We ran DFT-PBE on CrVO₂S₂ in Cmmm and found that its net magnetic moment is 0.5 μB/atom. We ran DFT-HSE06 on Sn5S3Se7 in P3m1 and found that its calculated band gap is 1.2 eV. We ran DFT-PBE on LiCuMn₂O₄ in P1̄ (ε_biax = -3.6% in the (001) plane) (remark: doubtful: the cells may differ in a second way, such as a distortion that only some of them made, so their differences needn't come from the stated change) and found that its calculated band gap is 0.4 eV. When InGaSbAs in Pmm2 is calculated with DFT-PBE, the volume is 30 Å³/atom. When cadmium metastannate (CdSnO₃) in R3m is calculated with MACE-MPA-0 (machine-learned potential), the elastic constant C11 is 128.3 GPa, the elastic constant C12 is 157.2 GPa, the elastic constant C13 is 96.54 GPa, the elastic constant C33 is 202.6 GPa and the elastic constant C44 is 20.04 GPa. When HfWO₅ in Pmn2₁ (external pressure of 6 GPa) is calculated with DFT-PBEsol, the calculated smallest direct gap is 0.824 eV. We ran DFT-HSE06 on germanous oxide (GeO) in Cmc2₁ and found that its calculated smallest direct gap is 3.295 eV. We ran PBE+U on Gd3FeSi3 in C2/m and found that its volume is 20 Å³/atom. When Si₅C₃Ge₂ in I4̄m2 (external pressure of 6 GPa) is calculated with DFT-r2SCAN (remark: doubtful: the k-mesh, or the interpolation on it, may be too coarse), the density of states within about 0.2 eV of the Fermi level is 0.151 states/eV per atom. When TiMoS₅ in Pm is calculated with PET-OMAD-S (machine-learned potential) (remark: without LO-TO splitting), the highest zone-center phonon frequency is 421 cm-1. When Li₂ZnV₂O₇ in P4̄2₁m is calculated with DFT-r2SCAN, the net magnetic moment is 0.0 μB/atom. When Sr2In3MnO8 in P21 is calculated with PBE+U, the net magnetic moment is 0.3 μB/atom.